wurtzite-kesterite Ag$_{2}$ZnSiS$_{4}$
functional: PET-OMAD-S (machine-learned potential)
formation energy from the elements: -0.52 eV atom⁻¹

magnesium scandium tungsten sulfide (Mg$_{2}$ScWS$_{6}$) (R3)
functional: SCAN+rVV10
remark: doubtful: it includes the strain energy of another functional's geometry
formation energy from the elements: -1.29 eV atom⁻¹

Ge3Pb11 (R3m)
functional: PBEsol
formation energy from the elements: 0.32 eV atom⁻¹

silver sodium tin chloride (AgNaSn$_{2}$Cl$_{6}$) (R3)
functional: HSE06
formation energy from the elements: -1.14 eV atom⁻¹

intermetallic CaScTaCu$_{2}$ (I$\bar{4}$m2)
functional: PET-MAD-S 1.6 (machine-learned potential)
remark: doubtful: it relaxed to a cell whose proportions differ from the given one's by over 8%
formation energy from the elements: 0.21 eV atom⁻¹

In3AlAs4 (P-43m)
functional: PBEsol
formation energy from the elements: -0.25 eV atom⁻¹

intermetallic Au$_{2}$Cu$_{3}$AgIn$_{2}$ (C222)
functional: HSE06
formation energy from the elements: -0.11 eV atom⁻¹

intermetallic PtPdTl (C2/m)
functional: PBEsol
formation energy from the elements: -0.12 eV atom⁻¹

RuSbAs (Pmn21)
functional: HSE06
formation energy from the elements: -0.50 eV atom⁻¹

strontium gallium nitride (SrGaN) (P4/nmm)
functional: PBEsol
formation energy from the elements: -0.66 eV atom⁻¹

intermetallic Ir$_{5}$Cu (P4/mmm)
functional: HSE06
remark: doubtful: it includes the strain energy of another functional's geometry
formation energy from the elements: 0.08 eV atom⁻¹

PtPdSi (P4/nmm)
functional: MACE-MPA-0 (machine-learned potential)
formation energy from the elements: -0.57 eV atom⁻¹

MoPb2 (I4/mcm)
functional: PET-OMat-S (machine-learned potential)
formation energy from the elements: 0.41 eV atom⁻¹

Be$_{2}$Cd$_{2}$Se$_{3}$Te (Pm)
functional: PBEsol
formation energy from the elements: -0.44 eV atom⁻¹

strontium calcium ruthenium phosphide (SrCaRu$_{2}$P$_{2}$) (Imma)
functional: GAM
formation energy from the elements: -0.64 eV atom⁻¹

LaRh$_{2}$B$_{2}$N (I4/mmm)
functional: PBEsol
formation energy from the elements: -1.02 eV atom⁻¹

titanium molybdenum silicide (Ti$_{2}$MoSi$_{6}$) (C222)
functional: r2SCAN
formation energy from the elements: -0.51 eV atom⁻¹

Y$_{3}$SeS$_{2}$ (P$\bar{3}$m1)
functional: r2SCAN+SOC
formation energy from the elements: -2.21 eV atom⁻¹

scandium gallium zirconium nitride (Sc$_{2}$GaZr$_{3}$N$_{6}$) (C2/m)
functional: LDA
remark: doubtful: it includes the strain energy of another functional's geometry
formation energy from the elements: -1.88 eV atom⁻¹

scandium copper aluminum silicide (Sc$_{3}$CuAl$_{3}$Si$_{2}$) (P$\bar{6}$2m)
functional: MACE-MPA-0 (machine-learned potential)
formation energy from the elements: -0.65 eV atom⁻¹

PdGe (P213)
functional: HSE06
formation energy from the elements: -0.44 eV atom⁻¹

intermetallic ZnLaSn (I4/mmm)
functional: SCAN
remark: doubtful: it includes the strain energy of another functional's geometry
formation energy from the elements: -0.59 eV atom⁻¹

tungsten mononitride (P6$_{3}$mc)
functional: PBEsol
formation energy from the elements: -0.39 eV atom⁻¹
measured: WN (phase not stated): formation enthalpy = -24 kJ/mol

intermetallic CoPt$_{2}$Cu$_{3}$ (Cmcm)
functional: MACE-MPA-0 (machine-learned potential)
formation energy from the elements: -0.05 eV atom⁻¹